{"formula": "Ba-substituted perovskite SrTiO3 (3 Ba on Sr sites per 4 formula units)", "case": "lowest arrangement found, (111) film clamped to the lattice of SrRuO3, space group Pm, pseudocubic axes a ≤ b ≤ c", "xc": "GGA-PBEsol", "remark": "the same calculation in PBEsol on the r2SCAN+rVV10 structure missed its lab check; for one orientation of the dopants", "high-frequency dielectric constant along a": 6.26, "high-frequency relative permittivity ε_∞ in the b direction": 6.22, "clamped-ion dielectric constant in the c direction": 6.22}
{"formula": "Hf-substituted perovskite CaTiO3 (1 Hf on Ti sites per 8 formula units)", "case": "stress-free, space group P1, pseudocubic axes a ≤ b ≤ c", "xc": "PBEsol on r2SCAN+rVV10 geometries", "remark": "this method missed its lab check", "high-frequency dielectric constant along a": 5.90, "high-frequency relative permittivity ε_∞ in the b direction": 5.91, "clamped-ion dielectric constant in the c direction": 5.87}
{"formula": "rutile TiO2 with 1 Ti replaced by Dy and 1 interstitial hydrogen in a supercell of 8 formula units", "case": "lowest-energy configuration found, relaxed to zero stress, space group P1, parent rutile axes with a ≤ b", "xc": "GGA-PBEsol", "remark": "the same calculation in PBEsol on the r2SCAN+rVV10 structure missed its lab check", "high-frequency dielectric constant along a": 6.13, "high-frequency relative permittivity ε_∞ in the b direction": 6.17, "clamped-ion dielectric constant in the c direction": 6.99}
{"formula": "perovskite-structured CaHfO3", "case": "Pnma (No. 62), unstressed, pseudo-cubic axes ordered a ≤ b ≤ c", "xc": "PBEsol on r2SCAN+rVV10 geometries", "remark": "this method missed its lab check", "high-frequency dielectric constant along a": 4.39, "high-frequency relative permittivity ε_∞ in the b direction": 4.46, "clamped-ion dielectric constant in the c direction": 4.46}
{"formula": "perovskite SrTiO3 with 1 Mg for Ti and 1 O vacancy in 8 formula units", "case": "lowest arrangement found, stress-free, space group P1, pseudocubic axes a ≤ b ≤ c", "xc": "PBEsol on r2SCAN+rVV10 geometries", "remark": "this method missed its lab check; its symmetry isn't settled", "high-frequency dielectric constant along a": 5.69, "high-frequency relative permittivity ε_∞ in the b direction": 5.68, "clamped-ion dielectric constant in the c direction": 5.70}
{"formula": "rutile TiO2 supercell (16 formula units) with 1 Te substituting for Ti", "case": "stress-free, space group Fmm2, the ideal rutile cell's axes a ≤ b", "xc": "LDA", "remark": "the same calculation in PBEsol on the r2SCAN+rVV10 structure missed its lab check", "high-frequency dielectric constant along a": 8.00, "high-frequency relative permittivity ε_∞ in the b direction": 8.00, "clamped-ion dielectric constant in the c direction": 9.68}
{"formula": "defective SrTiO3 in the perovskite structure with 1 Sr vacancy and 1 Ti-site W per 4 f.u.", "case": "most favorable arrangement found, cell and ions relaxed, space group P1, referred to pseudo-cubic axes a ≤ b ≤ c", "xc": "GGA-PBEsol", "remark": "the same calculation in PBEsol on the r2SCAN+rVV10 structure missed its lab check", "high-frequency dielectric constant along a": 6.22, "high-frequency relative permittivity ε_∞ in the b direction": 6.18, "clamped-ion dielectric constant in the c direction": 5.98}
{"formula": "perovskite SrTiO3 with 1 Ba for Sr in 4 formula units", "case": "(001) film clamped to the lattice of SrMoO3, space group Pmm2, pseudocubic axes a ≤ b", "xc": "GGA-PBEsol", "remark": "the same calculation in PBEsol on the r2SCAN+rVV10 structure missed its lab check; for one orientation of the dopants; its symmetry isn't settled", "high-frequency dielectric constant along a": 5.91, "high-frequency relative permittivity ε_∞ in the b direction": 5.91, "clamped-ion dielectric constant in the c direction": 6.25}